{"formula": "amorphous SiO2 with 1.4 free OH per nm²", "case": "ligand transfer O* + SOF2 → O-SOF* + F*, which hands F to a top Si atom (originally bonded to 4 O), 1.45 nm² cell", "xc": "ωB97M-V//r2SCAN+rVV10 with a CCSD(T) cluster correction", "remark": "not checked against measurements; one patch of a glass that a learned potential made; the site is in a strained three-membered ring; the surface is metastable, as it has a lower form", "adsorption energy of the reactant in the initial state, negative when bound [eV]": -0.48, "reaction energy with the separated reactants as the zero of energy [eV]": -1.94}
{"formula": "H:Si(100)-2×1 with both atoms of every dimer singly terminated", "case": "reaction Si-H* + SiH2Me2 → Si-SiHMe2* + H2 (ligand exchange on a hydrogen-ended surface), simulation cell of area 1.18 nm²", "xc": "HSE06-D3(BJ)//r2SCAN+rVV10 with a ωB97M-V cluster correction", "remark": "not checked against measurements", "pre-reaction adsorption energy (negative = energetically favorable) [eV]": -0.37, "energy of reaction ΔEr (reactants and products both separated) [eV]": -0.21, "reaction energy from isolated reactants to adsorbed products (before desorption) [eV]": -0.24, "energy cost of releasing the product molecule from the surface into the gas phase [eV]": 0.03}